First-principles data

PBEsol+SOC run on hexagonal MnAl6Si2 (space group P-62m, No. 189) finished: density of states within about 0.2 eV of the Fermi energy = 0.337 states/eV per atom
r²SCAN run on orthorhombic Ge5Si2C (space group Cmm2, No. 35), neutral germanium interstitial, calculated in a cell of 32 atoms finished: density of states within about 0.4 eV of the Fermi energy = 0.212 states/eV per atom
PBEsol+DMFT run on orthorhombic Ru2Co2NiRh (space group Pmm2, No. 25) finished: largest screened d-shell local moment in the paramagnetic phase = 0.820 Bohr magnetons, largest instantaneous d-shell magnetic moment = 1.649 Bohr magnetons, quasiparticle mass renormalisation = 1.856
PBEsol run on monoclinic strontium orthovanadate (space group C2, No. 5) (remark: doubtful) finished: electron effective mass m* = 2.02 m0
r²SCAN run on CaPd2Sn (space group Pna21), (100) surface, 11.2 Å film finished: γ_surf = 1.01 J m-2
HSE06 run on cubic SrPdAg4 (space group F-43m, No. 216), lanthanum-on-strontium substitution, substitution level 1/4 finished: substitutional energy = -0.80 eV
r²SCAN run on Fe (space group P6/mmm), (10-10) surface, 7.8 Å film (remark: doubtful) finished: γ_surf = 2.37 J m-2 [experiment: Fe (phase not stated): mean surface energy = 1.915 J/m² (at high temperature, in vacuum or inert gas, zero creep)]
mBEEF run on cubic dimanganese arsenide (space group F-43m, No. 216) finished: magnetic moment per atom = 1.09 μ_B/atom
r²SCAN run on orthorhombic CoNi3Au2Cu2N2 (space group Fmmm, No. 69) finished: mean nearest-neighbour (NN) distance of cobalt for a coordination number of 2 = 1.870 angstrom
TASK run on Mo2Te3Se, sheet (remark: doubtful) finished: CBM depth below vacuum = 3.34 eV
HISS run on rhombohedral Hf2Zr2WC5 (space group R3m, No. 160) finished: density of states within about 0.4 eV of the Fermi energy = 0.147 states/eV per atom
HSE06 run on trigonal LaYCu2O4 (space group P-3m1, No. 164) finished: calculated largest eigenvalue gap in the neighborhood of the Fermi level = 3.893 eV, calculated HOMO-LUMO gap = 3.893 eV
r²SCAN run on monoclinic Cs2RbInI4 (space group P2/m, No. 10), neutral antisite rubidium on the cesium sublattice (site 2 of 2), calculated in a cell of 32 atoms finished: average nearest-neighbor outward relaxation at the defect site = -0.098 angstrom, largest host-atom relaxation distance = 0.104 angstrom
optB88-vdW+U run on cubic FeNbF6 (space group Fm-3m, No. 225), neutral niobium-site vacancy, calculated in a cell of 32 atoms finished: density of states within about 0.4 eV of the Fermi energy = 0.297 states/eV per atom, DOS spin polarization near E_F = -91.50 %, total magnetization of the cell = 17 Bohr magnetons, maximum spin magnetic moment on a single atom = 4.200 Bohr magnetons
PBEsol run on Ga5P4As (space group I-4m2), (100) surface, 7.8 Å film finished: ionization potential (IP) = 5.22 eV
HISS run on trigonal arsenic triselenide (space group P-3m1, No. 164), 2D form, number of layers: 1 finished: CBM depth below vacuum = 4.40 eV